Computed values

Calculations on hexagonal Li₂PbSi (P6₃/mmc, no. 194) with MACE-MPA-0 (machine-learned potential) (remark: doubtful: the cell is unstable against strain in DFT) yield a C11 of 31.34 GPa, a C12 of 73.93 GPa, a C13 of 8.52 GPa, a C33 of 56.07 GPa and a C44 of 3.51 GPa.
Calculations on β-NiZn (Pm-3m) with DFT-PBEsol (remark: doubtful) yield a C11 of 164.5 GPa.
With DFT-PBEsol, we obtain for tetragonal TiO₂ (P4₂/nmc, no. 137) (remark: doubtful: the cell is unstable against strain in DFT) a C11 of 299.2 GPa, a C12 of 330.9 GPa, a C13 of 67.42 GPa, a C33 of 193.7 GPa and a C44 of -152.0 GPa.
Calculations on cubic GeTiO₄ (F4̄3m, no. 216) (on the lattice of GeSiO4) with PET-OMat-S (machine-learned potential) yield a C11 of 193.5 GPa, a C12 of 205.3 GPa and a C44 of -3.94 GPa.